amorphous SiO₂ with 4.1×10¹⁴ OH/cm², reaction [C5H13O2Si]* + Ru(PhEt)(Et-chd) → [C5H13O2Si]Ru(PhEt)* + Et-chd (Ru(PhEt)(Et-chd) = (1-ethyl-1,4-cyclohexadiene)(ethylbenzene)ruthenium) at a full inhibitor layer of trimethoxy(propyl)silane (bound by Si(nPr)(OMe)3 + H* → SiC5H13O2* + CH4O; 2.8 per nm²), cell footprint 1.45 nm² by HSE06-D3(BJ)//r2SCAN+rVV10 (remark: not checked against measurements; from a constrained structure, not a true saddle; one patch of a glass that a learned potential made; the constraint may raise the top; the slab has a lower form; the true top may be higher) → transition-state energy (relative to the separated reactants) 2.33 eV
a shorted capacitor of polar (Pca21) Hf0.5Zr0.5O2 (001) between Mo(110) electrodes, 8 cation planes thick, ordered alloy, bcc Mo strained to fit the film, abrupt single-domain model, polarization counted from cubic fluorite, with Nb in place of all the outermost cations and 1/2 O added for each outermost cation at its top interface, polarized away from the top interface, planes counted from the interface that the polarization points away from by r2SCAN+rVV10 (remark: not checked against measurements) → mean cation Bader charge in cation plane 7 2.66 e, mean cation Bader charge in cation plane 8 2.28 e